{"formula": "orthorhombic InAlSeS2", "sg": "Cmc21", "xc": "HSE06+D3", "cell volume per atom [Å³ per atom]": 22.4}